First-principles data

r2SCAN predicts that Bi_{Se} (next to 1 Ba, 3 Sn and 2 Sr) in monoclinic BaSrSn2Se4 [P2/m] (1 of 16 replaced) (remark: doubtful: it includes the strain energy of another functional's geometry) has a substitution energy E_sub of 2.5 eV. r2SCAN gives neutral Vac_{Pd} (8-fold site) in rhombohedral Ti3Pd4 [R-3] (28-site supercell) a mean radial displacement of the defect's first coordination shell (positive outward) of -0.072 angstrom and a displacement d_max of the most displaced host atom of 0.105 angstrom. vdW-DF2 gives W_{Pt} in Cr3Si-type V3Pt (1 of 8 replaced) a density of states N(E) averaged over approximately EF ± 0.4 eV of 1.265 states/eV per atom. MACE-MPA-0 (machine-learned potential) gives rhombohedral Ag3Al4 [R-3m] an elastic tensor component C44 of 29.80 GPa, a νH of 0.356, a polycrystalline longitudinal elastic wave velocity vl of 4.445 km/s, a transverse sound velocity vt of the polycrystalline aggregate of 2.102 km/s and an elastic-constant Debye temperature TD of 274.6 K. HSE06+D3(BJ) gives neutral Vac_{Se} (site 2 of 5) in trigonal Pt4S2Se5Te [P3m1] (36 atoms per supercell, pure elements as reference) (remark: doubtful: it includes the strain energy of another functional's geometry) a ΔEf of 2.6 eV. vdW-DF3-opt1 predicts that W_{Zr} in tetragonal ZrS [P4/nmm] (25% W-doped) (remark: doubtful: the average over energy may be far from the value at the Fermi level itself, and can even change the other way) has a density of states N(E) averaged over approximately EF ± 0.4 eV of 0.668 states/eV per atom. r2SCAN predicts that orthorhombic LuNiAl2 (001) [Cmcm] (13.5 Å slab) has a surface energy σ of 2.0 J/m^2. PET-MAD-S 1.6 (machine-learned potential) predicts that In5BN3P3 [P3m1] has an arithmetic mean of the Voigt and Reuss shear moduli of 38.53 GPa, a Young's modulus (Voigt–Reuss–Hill average) of 102.2 GPa, an elastic tensor component C11 of 139.8 GPa, an elastic tensor component C12 of 62.08 GPa, an elastic tensor component C13 of 69.66 GPa and an elastic tensor component C33 of 216.7 GPa. HISS gives a (001) slab of Au2Ga5 (≈10-Å-thick layer with the outermost Au substituted by Ag, indices in the ordered crystal's lattice basis) a density of states N(E) averaged over approximately EF ± 0.2 eV of 0.276 states/eV per atom. r2SCAN predicts that the (001) surface of BaIrP [Cmce] (11.5 Å film) has a surface energy σ of 1.4 J/m^2. PBEsol+D3(BJ) predicts that orthorhombic Cs2Se (010) [Fdd2] (9.6 Å slab) has an electron affinity of 1.0 eV. HSE06 gives neutral Vac_{Ni} in hexagonal CaNi3Al2 [P6/mmm] (36-site supercell) a density of states N(E) averaged over approximately EF ± 0.4 eV of 0.285 states/eV per atom. HSE06 gives cubic MgLaCuZn [F-43m] a density of states N(E) averaged over approximately EF ± 0.2 eV of 0.386 states/eV per atom and an average Fermi velocity of 5.002 10⁵ m/s. rSCAN predicts that Si_{Nb} in L12 NbRu3 (25% Si-doped) has a density of states N(E) averaged over approximately EF ± 0.4 eV of 1.014 states/eV per atom. PBEsol predicts that tetragonal Pt2CuZn (100) [I4/mmm] (7.9 Å slab) has a work function Φ of 5.1 eV. HISS gives tetragonal MgCd4Se5 (100) [I-4] (19.1 Å slab) an electron affinity of 4.8 eV.